Bi2As2Se3 (space group R-3m), start: HSE06 | G₀W₀@HSE06 with spin-orbit coupling | margin of the class by G0W0 1.08 eV | inversion energy by G0W0 (negative if inverted) -1.19 eV | lasting inversion energy by G0W0 -1.08 eV
BaIn2BiSb (space group R-3m), start: HSE06 | G₀W₀@HSE06 with spin-orbit coupling | margin of the class by G0W0 0.69 eV | inversion energy by G0W0 (negative if inverted) -0.90 eV | lasting inversion energy by G0W0 -0.69 eV
rhombohedral Bi2GeTe4 (space group No. 166), start: HSE06 | G₀W₀@HSE06 with spin-orbit coupling | margin of the class by G0W0 0.17 eV | inversion energy by G0W0 (negative if inverted) -0.26 eV | lasting inversion energy by G0W0 -0.17 eV
Sr2Mg3HgBi4 (space group C2/m), start: HSE06 | G₀W₀@HSE06 with spin-orbit coupling | margin of the class by G0W0 0.03 eV | inversion energy by G0W0 (negative if inverted) -0.03 eV | lasting inversion energy by G0W0 -0.03 eV
WC-type tantalum arsenide, start: r²SCAN | G0W0's levels and their symmetry (from r2SCAN, with HSE06's spin-orbit coupling) | margin of the class by G0W0 0.61 eV
cubic LiHgIn3Bi4 (space group No. 215), start: HSE06 | G₀W₀@HSE06 with spin-orbit coupling | margin of the class by G0W0 2.18 eV | inversion energy by G0W0 (negative if inverted) -2.18 eV | lasting inversion energy by G0W0 -2.18 eV
hexagonal Ba2Ge (space group No. 189), start: HSE06 | G₀W₀@HSE06 with spin-orbit coupling | margin of the class by G0W0 0.62 eV | inversion energy by G0W0 (negative if inverted) -0.62 eV
rhombohedral BaSn2As2 (space group No. 166), start: HSE06 | G₀W₀@HSE06 with spin-orbit coupling | margin of the class by G0W0 0.08 eV | inversion energy by G0W0 (negative if inverted) 0.08 eV